With RPBE on rescaled PBEsol geometries, we obtain for an isolated [111] nanowire with a diameter of 0.42 nm, made of cobalt aluminide (Pm-3m) (6 atoms per unit cell, composition Al3Co3, T = 300 K, transport along the wire axis) (remark: not checked against measurements) a ballistic conductance of 3.50 G₀, an area-normalized ballistic conductance of 1.90 ×10¹⁵ S/m², a ballistic conductance per unit area relative to bulk of 4.50, a conductivity ratio σ/σ_bulk assuming equal, constant relaxation times of 5.21 and a G↑/(G↑ + G↓) in the ballistic limit (↑ = majority spin) of 43 %.
With PBE0-D3(BJ)//ωB97X-D3(BJ), we obtain for the gas-phase dissociation AlMe(O2CH) → Al(O2CH) + CH3 (remark: not checked against measurements) a BDE at 0 K of 1.95 eV.
With B3LYP-D4/C-PCM, we obtain for Ge–Si bond cleavage in GeH3-SiH3 (a cluster model of SiGe) by HF2⁻ in aqueous solution (3 additional explicit water molecules, 1 M etchant, direct pathway without adduct formation) (remark: this method missed its lab check; ωB97M-V's barriers for Ge and SiGe are far above those from measured etch rates) a rise in G at 25 °C evaluated between the same two points as the ωB97M-V barrier of 176.2 kJ/mol.
With transition-state theory on r2SCAN+rVV10 with RPBE's prefactor, we obtain for a hafnium adatom on cobalt (0001) (remark: this method missed its lab check on barriers) a single-path hopping rate in the most favourable direction at 25 °C of 2.8e+09 s⁻¹, a single-path hopping rate in the most favourable direction at 100 °C of 9.9e+09 s⁻¹ and a single-path hopping rate in the most favourable direction at 250 °C of 4.2e+10 s⁻¹.
With RPBE-D3//r2SCAN+rVV10, we obtain for NH2 on pristine hexagonal wurtzite ZnO(10-10) (intact molecule, surface coverage 0.75 nm^-2) (remark: not checked against measurements; a self-trapped state could be lower; the gap nearly closes, so it's sensitive to the cell and method) an E_slab+ads − E_slab − E_ads,free of -1.68 eV.
With HSE06 on r2SCAN geometries, we obtain for Si3Ge (space group P-4m2) with 4.17% of the Si atoms replaced by B (1.5×10²¹ cm⁻³) (ordered alloy, periodic array of neutral dopants, site beside 4 Si, at the undoped r2SCAN lattice, site symmetry -42m, no spin-orbit coupling) (remark: not checked against measurements; another form is close in energy, and other methods may prefer it) an E_VBM − EF of the pure host at equal hole concentration with a homogeneous compensating background charge of 0.434 eV.
With HSE06, we obtain for TaRuP (Pnma) (relaxed using the r2SCAN functional, b the shortest axis and c the longest) a ballistic conductance per unit area across the (001) plane of 0.126 ×10¹⁵ S/m², a ballistic conductance per unit area across the (100) plane of 0.179 ×10¹⁵ S/m², a ballistic conductance per unit area across the (010) plane of 0.193 ×10¹⁵ S/m², a ballistic conductance per unit area across the (110) plane of 0.192 ×10¹⁵ S/m², a ballistic conductance per unit area across the (101) plane of 0.165 ×10¹⁵ S/m² and a ballistic conductance per unit area across the (011) plane of 0.183 ×10¹⁵ S/m².
Calculations on a near-interface Si dangling-bond defect (two Ge neighbors, one O neighbor) in HfO2/SiO2/strained Si0.75Ge0.25(001) (lattice-matched in plane to Si) (0.4 Å into the Si0.75Ge0.25 from interface 4, the lower (001) face of Si0.75Ge0.25 against SiO2, total charge +1, reaction: Si-H + H in a bond of the channel → bare Si + H2) with HISS + transition-state theory with a kT/h prefactor (remark: one path at one site in one model; the same calculation in HSE06 missed its lab check) yield a log10 kf (kf in s⁻¹, ZPE-corrected) at 125 °C of -3.8, a log10 kf (kf in s⁻¹, ZPE-corrected) at 400 °C of 3.3, a log10 of the ZPE-corrected reverse rate constant in s⁻¹ at 125 °C of 2.0 and a log10 of the ZPE-corrected reverse rate constant in s⁻¹ at 400 °C of 6.7.